Simulation summary

According to r²SCAN, KTb$_{2}$CuSe$_{4}$(001) surface [Cmcm] has a specific surface energy of 0.46 J/m2.

According to r²SCAN, the (001) surface of BaFe2As2 [I4/mmm] has a specific surface energy of 0.67 J/m2.

According to r²SCAN, Sc$_{3}$PbB(100) surface [Pm-3m] has a specific surface energy of 1.39 J/m2.

According to r²SCAN, Pt$_{12}$Si$_{5}$(110) surface [I4/m] has a specific surface energy of 1.28 J/m2.

According to r²SCAN, TiWB(101) surface [Cmcm] has a specific surface energy of 3.13 J/m2.

According to r²SCAN, epsilon-dititanium nitride(310) surface [P4$_{2}$/mnm] has a specific surface energy of 2.61 J/m2.

At the r²SCAN level, PrSn$_{2}$(151) surface [Cmmm] shows a specific surface energy of 0.62 J/m2.

According to r²SCAN, the (110) surface of Nb8Os [I4/mmm] has a specific surface energy of 2.42 J/m2.